Task: estimate the r²SCAN result for a Zn atom (with a share of the trapped electrons; neighbours O at 1.98, 2.05 and 2.23 Å; nearest metal In at 2.66 Å; 1.99 Å from the defect) at an O vacancy holding one H (charge -1; as H on metal; the missing O was bonded to 2 In, 1 Ga and 1 Zn; nearest metals In at 1.9 Å, Ga at 1.9 Å, Zn at 2.0 Å, In at 2.7 Å and Ga at 3.6 Å) in a-InGaZnO4 (cooling rate 270 K/ps) (remark: not checked against measurements; a learned potential made the glass; it may ionize in a larger cell; metals trap two of the electrons, and in HSE06 such forms are almost never as stable as charge +1; without the cell's charged background, about 0.2 eV higher per unit of positive charge; with the core hole its sign may differ).
Answer: initial-state Zn 1s binding-energy shift (relative to its element's mean in the defect-free film) 0.77 eV and initial-state Zn 1s binding-energy shift (relative to the same atom without the defect) 0.36 eV